{"formula": "TlMgAsI6", "sg": "P312", "xc": "r2SCAN+rVV10", "energy above hull (E_hull) [meV atom⁻¹]": 49, "atomization energy per atom [eV per atom]": 2.38, "density ρ [g cm⁻³]": 5.00, "SOC-corrected formation energy [eV per atom]": -0.583}